First-principles data

We ran r2SCAN+rVV10 on Fe6CoSi (P4/mmm) and found that its mass density is 7.75 g/cm^3, its ΔE vs. competing phases is 28 meV per atom, its cohesive energy (E_coh) is 5.08 eV per atom and its total DOS at the Fermi energy is 0.51 per eV per atom.
We ran DFT (r2SCAN) on G-phase Hf6Co16Si7 and found that its formation energy from the elements is -0.61 eV per atom.
When a (01-11)-oriented AgScSe2 surface (P3m1) is calculated with r2SCAN+rVV10, the surface energy γ is 0.50 J m-2.
We ran DFT (r2SCAN) on Dy2TeS2 (Immm) and found that its mass density is 5.70 g/cm^3 and its ΔE vs. competing phases is -2 meV per atom.